Calculations on Zr3GeO8 [I-42m] with a calculation of effective masses (r2SCAN on HSE06's structure, without spin-orbit coupling) yield a separation ΔE between the top valence band and the next lower band at the hole band edge of 0.00 eV.

Calculations on LiZnGaO₃ [C222] with a calculation of effective masses (r2SCAN on HSE06's structure, without spin-orbit coupling) yield a separation ΔE between the top valence band and the next lower band at the hole band edge of 0.06 eV.

Calculations on cubic pyrochlore Bi₂Ti₂O₇ with a calculation of effective masses (r2SCAN on HSE06's structure, without spin-orbit coupling) yield a separation ΔE between the top valence band and the next lower band at the hole band edge of 0.00 eV.

Calculations on KTl₃Cu₄O₄ [C2] with r2SCAN+U yield a separation ΔE between the top valence band and the next lower band at the hole band edge of 0.21 eV, a minimum splitting between the top two valence bands near the VBM of 0.06 eV and a magnitude of the exchange splitting of the valence band edge of 0.00 eV.

Calculations on Bi₂(SeO₃)₂(SeO₄) [C2/c] with a calculation of effective masses (r2SCAN on HSE06's structure, without spin-orbit coupling) yield a separation ΔE between the top valence band and the next lower band at the hole band edge of 0.09 eV.

With a calculation of effective masses (r2SCAN on HSE06's structure, without spin-orbit coupling), we obtain for rutile GeO2 [P42/mnm] a separation ΔE between the top valence band and the next lower band at the hole band edge of 0.82 eV.

Calculations on Li₂InPO₂N₂ [Pmn2₁] with a calculation of effective masses (r2SCAN on HSE06's structure, without spin-orbit coupling) yield a separation ΔE between the top valence band and the next lower band at the hole band edge of 0.26 eV.

Calculations on Na₂CdGeO₄ [Pmn2₁] with a calculation of effective masses (r2SCAN on HSE06's structure, without spin-orbit coupling) yield a separation ΔE between the top valence band and the next lower band at the hole band edge of 0.23 eV.

With a calculation of effective masses (r2SCAN on HSE06's structure, without spin-orbit coupling), we obtain for Ba₃GeO₄ [Pmn2₁] a separation ΔE between the top valence band and the next lower band at the hole band edge of 0.00 eV.

With a calculation of effective masses (r2SCAN on HSE06's structure, without spin-orbit coupling), we obtain for Sn₂OF₂ [C2/m] a separation ΔE between the top valence band and the next lower band at the hole band edge of 0.54 eV.

With a calculation of effective masses (r2SCAN on HSE06's structure, without spin-orbit coupling), we obtain for LiGaO₂ [P4₁2₁2] a separation ΔE between the top valence band and the next lower band at the hole band edge of 0.09 eV.